Calculated properties

## lanthanum iridium oxide LaIr₂O₆ in #162, neutral iridium-site vacancy (V_Ir), 27-atom cell
mBEEF results
density of states within about 0.4 eV of the Fermi level: 0.552 states/eV per atom
spin polarisation near the Fermi level: 10.05 %
net spin moment of the cell: 5.723 μB
largest spin moment on one atom: 1.081 μB

## Ru-In-Pb compound RuInPb in #74
HSE06 results
density of states within about 0.4 eV of the Fermi level: 0.553 states/eV per atom
highest zone-centre vibration of the computed cell: 215.7 cm⁻¹

## Ta-Fe-Pt compound TaFePt₂ in #139
EAM (force field) results
shear modulus (Hill average): 56.07 GPa
Young's modulus (Hill average): 155.4 GPa
elastic constant C11: 269.9 GPa
elastic constant C12: 228.1 GPa
elastic constant C13: 203.6 GPa
elastic constant C33: 248.6 GPa

## V2Sn2S3Se5, neutral S vacancy (site 1 of 3) in a sheet, 36-atom cell
GGA-PBEsol results
net spin moment of the cell: 2.03 μB
largest spin moment on one atom: 0.606 μB

## Sc-Cu-Zn compound Sc₅CuZn₄ in #123
r²SCAN+D3(BJ)-ATM results
remark: doubtful: it includes the strain energy of another functional's geometry
energy of formation: -0.4 eV per atom

## ZnSeF in C2, (100) surface, 6.8 Å film
r²SCAN+D3(BJ)-ATM results
calculated smallest direct gap: 2.195 eV

## cesium zinc arsenide Cs₄ZnAs₂ in #166, (112̄0) surface, 15.4 Å film
r²SCAN+SOC results
remark: doubtful: it includes the strain energy of another functional's geometry
surface energy: 0.2 J/m²

## Mg-Ga compound MgGa in #187, (112̄0) surface, 6.3 Å film
r²SCAN results
work function: 3.5 eV

## Sr5Ca in Pmmn, (010) surface, 18.7 Å film
HSE06 results
work function: 2.6 eV

## La-Co-Ni-Bi compound La₉CoNi₂Bi₃ in #164
N12 results
remark: doubtful: it includes the strain energy of another functional's geometry
energy of formation: -0.4 eV per atom

## LiZrMn2Se6 in P-3m1, neutral Zr interstitial, 30-atom cell, from the pure elements
PET-OMat-S (machine-learned potential) results
remark: doubtful: it includes the strain energy of another functional's geometry
defect formation energy: -2.2 eV

## RuIrCuAl in P4mm, Pd substituting for Cu, 1 in 8
r²SCAN-L results
density of states within about 0.4 eV of the Fermi level: 0.717 states/eV per atom

## (110) Ag₂CdSiSe₂Te₂ surface in #42, 9.1 Å film
HSE06 results
electron affinity: 4.0 eV

## Ni-Au compound Ni₈Au in #139
PBEsol+SOC results
density of states within about 0.4 eV of the Fermi level: 1.535 states/eV per atom
largest spin moment on one atom: 0.608 μB
largest orbital moment on one atom, in size: 0.047 μB

## Nb in #194, vanadium at a substitutional site (16-fold site), 1 in 36
SevenNet-l3i5 (machine-learned potential) results
substitution energy: 1.2 eV

## Au2Al in I41/amd
r²SCAN results
volume: 17 Å³ per atom